| compound | symmetry | case | functional | remark | result |
|---|---|---|---|---|---|
| InGaZnO₄ (amorphous) | - | reaction Ga-O + H2O → Ga-OH + H-O of one molecule with one Ga-O bond, search over bonds of this kind, lowest result | r²SCAN+rVV10 | barely checked against measurements; a learned potential made the glass; probably about 0.2 eV too low, to judge by coupled cluster on molecules; the search is unsure in glasses with a metal; the molecule may have easier ways to react; a higher saddle may lie on the way | transition-state energy (relative to the free gas and the empty glass) -0.34 eV |
| amorphous In-Ga-Zn-O (In:Ga:Zn = 5:1:3) | - | O atom (bonded to 2 In and 2 Zn; 3.63 Å from the defect) at interstitial H (charge +1; as a hydroxyl; nearest metals Ga at 2.3 Å, In at 2.5 Å, Ga at 2.8 Å, In at 2.9 Å and Zn at 3.0 Å) | r²SCAN | not checked against measurements; a learned potential made the glass; includes a lasting rearrangement of the glass; without the cell's charged background, about 0.2 eV higher per unit of positive charge; with the core hole its sign may differ | initial-state O 1s binding-energy shift (relative to its element's mean in the defect-free film) -0.07 eV; initial-state O 1s binding-energy shift (relative to the same atom without the defect) 0.13 eV |
| amorphous In-Ga-Zn-O (In:Ga:Zn = 1:2:1) | - | O atom (neighbours Ga at 1.84 Å (which has 4 O), Zn at 1.93 Å (4 O), Zn at 1.96 Å (4 O)), defect-free, melt-quenched sample 8 | r²SCAN ΔSCF | not checked against measurements; a learned potential made the glass | core-level O 1s binding-energy shift (relative to its element's mean in the defect-free film) 0.05 eV |
| amorphous In-Ga-Zn-O (In:Ga:Zn = 1:4:1) | - | Ga atom (bonded to 5 O; 2.38 Å from the defect) (the lower in shift of 2 such) at interstitial H (charge +1; as a hydroxyl; nearest metals Ga at 2.4 Å, Ga at 2.4 Å, Zn at 2.4 Å, Ga at 2.8 Å and Zn at 3.1 Å) | r²SCAN | not checked against measurements; a learned potential made the glass; without the cell's charged background, about 0.2 eV higher per unit of positive charge; with the core hole its sign may differ | initial-state Ga 1s binding-energy shift (relative to its element's mean in the defect-free film) 0.06 eV; initial-state Ga 1s binding-energy shift (relative to the same atom without the defect) 0.14 eV |
| wurtzite AlN | P63mc | Ge on Al's site next to Mg on Al's site, charge -1, spin 1/2, about C1 symmetry, nucleus: N with 3 Al at 1.87 to 1.89 Å and 1 Ge at 1.99 Å, 1.99 Å from the atom with the most spin | HSE06 | this charge is never the stable one | isotropic ¹⁴N hyperfine coupling a 77.4 MHz; axial ¹⁴N hyperfine coupling b (A∥ = a + 2b) 6.36 MHz; quadrupole coupling eQVzz/h of ¹⁴N 1.43 MHz; field-gradient asymmetry η 0.24; net spin on the atom (in its Voronoi cell) 0.146 electrons; net s spin on the atom (in its PAW sphere) 0.025 electrons |
| pristine tungsten (110) substrate | - | surface W atom (bonded to 10 W, and to O of the adsorbate; 0.2 Å above the adsorbate-free surface's top heavy atom) beside intact adsorbed benzaldehyde, at a coverage of 0.88/nm² | PBEsol ΔSCF on r²SCAN+rVV10 geometries | its lab check passed, but had no case like this | core-level W 4f7/2 binding energy (from the Fermi level, calibrated to one measured line) 31.67 eV; core-level W 4f7/2 binding-energy shift (relative to the substrate's own line) 0.28 eV |
| near-interface Ge dangling bond backed by three O, GeO₂ on Ge(001) | - | 3.7 Å into the amorphous GeO2 from interface 2, total charge 0, reaction: Ge-Cl + H2O → Ge-OH + HCl | HSE06 | one path at one site in one model; not checked against measurements | energy of the initial state relative to the neutral passivated site alone and H2O in the gas 0.21 eV; energy of the transition state relative to the neutral passivated site alone and H2O in the gas 0.87 eV; energy of the final state relative to the neutral passivated site alone and H2O in the gas -0.20 eV |
| the aqueous oxidation of the Cd-Te bond of Cd(OH)(H2O)2-TeH (a cluster model of CdTe) by H2O2 | - | 3 further explicit waters, etchant at 1 mol/L, multistep oxidation | r²SCAN-D4/SMD//B3LYP-D4 | this method missed its lab check; B3LYP-D4 and ωB97M-V disagree, so the saddle may be misplaced; the metal has fewer neighbors than in many solids, so may react far more easily than its film; the metal may hold too few waters; ωB97M-V's barriers on metals are below measured ones | Gibbs energy barrier at 25 °C (largest rise from the reactants or any minimum reached first, even off the path) 46.9 kJ/mol; log10 of the Eyring rate per bond in s⁻¹ (25 °C, 1 mol/L of etchant) 4.6 |
| anatase TiO₂ supercell of 8 formula units with 2 Ti replaced by In and 1 O vacancy | - | lowest-energy configuration found, zero stress, space group P1, axes of the ideal anatase cell with a ≤ b | LDA | the same calculation in r2SCAN+rVV10 missed its lab check; the anatase cell is probably only metastable; the anatase cell may be better seen as another phase, as it has trigonal-prismatic sites; the anatase cell is partly reconstructed | soft-mode frequency along a 306 cm-1; soft-mode share of the ionic permittivity along b 0.15 |
| amorphous In-Ga-Zn oxide (In:Ga:Zn = 1:3:6) | - | O atom (of a hydroxyl; neighbours Zn at 1.96 Å (which has 4 O), Zn at 2.00 Å (4 O), Zn at 2.21 Å (4 O); H at 0.979 Å; 0.98 Å from the defect) at interstitial H (charge +1; as a hydroxyl; nearest metals Zn at 2.4 Å, Zn at 2.4 Å, Zn at 2.6 Å, Ga at 2.8 Å and Zn at 2.8 Å) | HSE06 ΔSCF on r²SCAN geometries | a learned potential made the glass; includes a lasting rearrangement of the glass; without the cell's charged background, about 0.2 eV higher per unit of positive charge | core-level O 1s binding-energy shift (relative to its element's mean in the defect-free film) 1.86 eV |
| bilayer of GaSe-type GaInSe2 (Se-Ga-In-Se from the bottom) midway between AbbA BaaB and AbbA CbbC stacking | - | stacking sequence read from the bottom up, capital letters denote anions | LDA | not checked against measurements | energy relative to AbbA BaaB stacking 15.52 meV per unit cell; interlayer spacing between the facing atomic planes 3.129 Å; electrostatic potential step (vacuum above minus below) -442.1 mV |
| amorphous Si₄₆N₃₂C₂₆H₂₈ (SiCN:H, [H] = 21 at.%) | - | reaction Si-N + H2 → Si-H + H-N of one molecule with one Si-N bond, at one 1.81 Å bond picked as typical, with the attacked Si bonded to 3 N and 1 C, and the leaving N to 3 Si at angles of 113° and 121° to the bond, with the molecule beside it, before it reacts | r²SCAN+rVV10 | the glass is a bond-switching model; other bonds change too | Bader charge of the attacked Si 3.01 e; Bader charge of the leaving N -2.27 e; Bader charge of the molecule's attacking H 0.00 e; Bader charge of the transferred H -0.03 e |
| cubic BAs | F-43m | Be migration by the interstitial mechanism, path: the lowest for long-range travel, charge +2 | GGA-PBEsol | not checked against measurements | lowest principal value of the saddle's elastic dipole less the ground state's orientation average (positive if it expands the crystal) 0.3 eV; middle principal value of the saddle's elastic dipole less the ground state's orientation average (positive if it expands the crystal) 3.0 eV; highest principal value of the saddle's elastic dipole less the ground state's orientation average (positive if it expands the crystal) 3.0 eV |
| MgO | Fm-3m | Se on O's site, neutral | PBEsol (partly with r²SCAN force constants) + T-matrix | not checked against measurements | lowest resonant phonon-scattering frequency (sharp or broad, from the scattering phase shifts) 4.9 THz |
| ZnTe | F-43m | interstitial H, net spin 1 μB at charge 0 and 0 μB at charge -1 | HISS | one charge is never the lowest (negative U); one vibration describes it poorly; such barriers missed their lab check, and real ones can be far lower | classical capture barrier from the configuration-coordinate curves (electron capture at charge 0) 0.00 eV |
| HCHO* → CH₂* + O* on Cp-precovered Ir(111) (1.9 Cp/nm²) | - | in-plane cell area 1.61 nm² | harmonic transition-state theory on optB88-vdW//rev-vdW-DF2 | the same calculation in rev-vdW-DF2 missed its lab check on clean surfaces' barriers; the layer has a lower arrangement that the search missed | log10 of the forward rate constant in s⁻¹ (200 °C) 3.2; log10 of the forward rate constant in s⁻¹ (300 °C) 4.9; log10 of the forward rate constant in s⁻¹ (400 °C) 6.2 |